DFT results

Q: What does PET-OMat-S (machine-learned potential) give for AgCuTlInS4 in I-4?
A: The elastic constant C44 is 26.63 GPa, the Poisson's ratio (Hill average) is 0.347, the longitudinal speed of sound in a polycrystal is 3.834 km/s, the transverse speed of sound in a polycrystal is 1.858 km/s and the elastic Debye temperature is 215.5 K.

Task: estimate the PET-OMAD-S (machine-learned potential) result for ordered Ba1.5Ca0.5Mg in P4/mmm, tetragonal.
Answer: elastic constant C44 14.17 GPa, Poisson's ratio (Hill average) 0.246, longitudinal speed of sound in a polycrystal 2.813 km/s, transverse speed of sound in a polycrystal 1.633 km/s and elastic Debye temperature 154.5 K

Q: What does Stillinger-Weber (force field) give for the cadmium mercury zinc selenide CdHgZn2Se4 in P3m1, trigonal?
A: The elastic constant C44 is 21.47 GPa, the Poisson's ratio (Hill average) is 0.307, the longitudinal speed of sound in a polycrystal is 3.899 km/s, the transverse speed of sound in a polycrystal is 2.059 km/s and the elastic Debye temperature is 233.8 K.

Task: estimate the PBEsol result for K2SCl6 in Fm-3m.
Answer: elastic constant C44 10.78 GPa, Poisson's ratio (Hill average) 0.267, longitudinal speed of sound in a polycrystal 3.406 km/s, transverse speed of sound in a polycrystal 1.921 km/s and elastic Debye temperature 217.7 K

Q: What does PET-OMat-S (machine-learned potential) give for AuInGa2 intermetallic in P4/mmm, tetragonal?
A: The elastic constant C44 is 4.81 GPa, the Poisson's ratio (Hill average) is 0.444, the longitudinal speed of sound in a polycrystal is 2.371 km/s, the transverse speed of sound in a polycrystal is 0.753 km/s and the elastic Debye temperature is 92.99 K.

Q: What does SevenNet-l3i5 (machine-learned potential) give for Al3As3GaSb in R3m, rhombohedral?
A: The elastic constant C44 is 25.53 GPa, the Poisson's ratio (Hill average) is 0.293, the Vickers hardness (empirical estimate) is 4.289 GPa, the longitudinal speed of sound in a polycrystal is 4.854 km/s, the transverse speed of sound in a polycrystal is 2.626 km/s and the elastic Debye temperature is 298.2 K.

Task: estimate the PBEsol result for the hafnium zirconium lead oxide HfZr2PbO8 in I-42m, tetragonal.
Answer: elastic constant C44 22.94 GPa, highest zone-centre vibration of the computed cell 668.2 cm⁻¹, Poisson's ratio (Hill average) 0.373, longitudinal speed of sound in a polycrystal 5.489 km/s, transverse speed of sound in a polycrystal 2.466 km/s and elastic Debye temperature 366.6 K

Task: estimate the PET-MAD-S 1.6 (machine-learned potential) result for the sodium zirconium fluoride Na2ZrF6 in P-62m, hexagonal.
Answer: elastic constant C44 28.21 GPa, Poisson's ratio (Hill average) 0.299, longitudinal speed of sound in a polycrystal 5.218 km/s, transverse speed of sound in a polycrystal 2.794 km/s and elastic Debye temperature 415.9 K

Q: What does PET-OMAD-S+D3(BJ) (machine-learned potential) give for the scandium aluminum tungsten oxide ScAlWO6 in P312, trigonal?
A: The elastic constant C44 is 92.42 GPa, the Poisson's ratio (Hill average) is 0.289, the longitudinal speed of sound in a polycrystal is 7.036 km/s, the transverse speed of sound in a polycrystal is 3.833 km/s and the elastic Debye temperature is 580.4 K.

Q: What does SevenNet-0 (machine-learned potential) give for AlLaSn intermetallic in P6_3/mmc, hexagonal?
A: The elastic constant C44 is 16.28 GPa, the Poisson's ratio (Hill average) is 0.366, the longitudinal speed of sound in a polycrystal is 3.666 km/s, the transverse speed of sound in a polycrystal is 1.688 km/s and the elastic Debye temperature is 188.6 K.

Task: estimate the EAM (force field) result for AgZr6Al intermetallic in P4/mmm, tetragonal.
Answer: elastic constant C44 44.18 GPa, Poisson's ratio (Hill average) 0.371, longitudinal speed of sound in a polycrystal 4.440 km/s, transverse speed of sound in a polycrystal 2.011 km/s and elastic Debye temperature 240.4 K

Task: estimate the r2SCAN result for LaRhTe in F-43m.
Answer: elastic constant C44 23.07 GPa, Poisson's ratio (Hill average) 0.339, longitudinal speed of sound in a polycrystal 4.137 km/s, transverse speed of sound in a polycrystal 2.043 km/s and elastic Debye temperature 232.0 K

Task: estimate the Stillinger-Weber (force field) result for Cd4S2SeTe in I-42m, tetragonal.
Answer: elastic constant C44 36.33 GPa, Poisson's ratio (Hill average) 0.256, longitudinal speed of sound in a polycrystal 4.216 km/s, transverse speed of sound in a polycrystal 2.416 km/s and elastic Debye temperature 264.2 K

Q: What does PET-MAD-S 1.6 (machine-learned potential) give for InAsO3 in R3m?
A: The elastic constant C44 is 15.97 GPa, the Poisson's ratio (Hill average) is 0.374, the longitudinal speed of sound in a polycrystal is 4.920 km/s, the transverse speed of sound in a polycrystal is 2.206 km/s and the elastic Debye temperature is 297.3 K.

Task: estimate the PBEsol result for the cobalt platinum germanide CoPtGe in F-43m, cubic.
Answer: elastic constant C44 48.29 GPa, Poisson's ratio (Hill average) 0.370, longitudinal speed of sound in a polycrystal 4.691 km/s, transverse speed of sound in a polycrystal 2.133 km/s and elastic Debye temperature 293.1 K

Q: What does Stillinger-Weber (force field) give for ordered HgSe0.75Te0.25 in R3m, rhombohedral?
A: The elastic constant C44 is 15.68 GPa, the Poisson's ratio (Hill average) is 0.344, the longitudinal speed of sound in a polycrystal is 2.929 km/s, the transverse speed of sound in a polycrystal is 1.430 km/s and the elastic Debye temperature is 154.9 K.

Q: What does PET-OMat-S (machine-learned potential) give for RuNi3Ge2 in P4mm?
A: The elastic constant C44 is 46.04 GPa and the Poisson's ratio (Hill average) is 0.425.

Task: estimate the PET-OMAD-S (machine-learned potential) result for the calcium zinc platinum germanide CaZnPtGe2 in I-4m2, tetragonal (remark: doubtful: the cell is unstable against strain in DFT).
Answer: elastic constant C44 31.31 GPa and Poisson's ratio (Hill average) 0.352

Q: What does MACE-MPA-0 (machine-learned potential) give for CaMg3La2 in P4/mmm?
A: The elastic constant C44 is 29.16 GPa and the Poisson's ratio (Hill average) is 0.252.

Q: What does SevenNet-l3i5 (machine-learned potential) give for the tantalum tungsten vanadium phosphide Ta2WVP4 in P-6m2, hexagonal?
A: The elastic constant C44 is 143.4 GPa, the Poisson's ratio (Hill average) is 0.297, the longitudinal speed of sound in a polycrystal is 6.087 km/s, the transverse speed of sound in a polycrystal is 3.268 km/s and the elastic Debye temperature is 438.2 K.

Q: What does PET-OMat-S (machine-learned potential) give for CaLaSeTe in R3m, rhombohedral?
A: The elastic constant C44 is 40.65 GPa, the Poisson's ratio (Hill average) is 0.258, the longitudinal speed of sound in a polycrystal is 4.055 km/s, the transverse speed of sound in a polycrystal is 2.316 km/s and the elastic Debye temperature is 246.1 K.

Task: estimate the PBEsol result for ordered InSb0.5P0.5 in P-4m2, tetragonal.
Answer: elastic constant C44 30.87 GPa, Poisson's ratio (Hill average) 0.299, Vickers hardness (empirical estimate) 3.671 GPa, longitudinal speed of sound in a polycrystal 3.989 km/s, transverse speed of sound in a polycrystal 2.135 km/s and elastic Debye temperature 229.1 K

Q: What does PET-OMAD-S (machine-learned potential) give for beta-O3Te (at 4 GPa)?
A: The elastic constant C44 is 144.8 GPa, the Poisson's ratio (Hill average) is 0.190, the longitudinal speed of sound in a polycrystal is 6.059 km/s, the transverse speed of sound in a polycrystal is 3.749 km/s and the elastic Debye temperature is 541.8 K.

Q: What does MACE-MPA-0 (machine-learned potential) give for IrPt3Rh4 intermetallic in R-3m, rhombohedral?
A: The elastic constant C44 is 109.3 GPa, the highest zone-centre vibration of the computed cell is 213.2 cm⁻¹, the energy of mixing from IrRh and PtRh in the R-3m structure is 19.16 meV/atom, the Poisson's ratio (Hill average) is 0.313, the longitudinal speed of sound in a polycrystal is 5.118 km/s and the transverse speed of sound in a polycrystal is 2.671 km/s.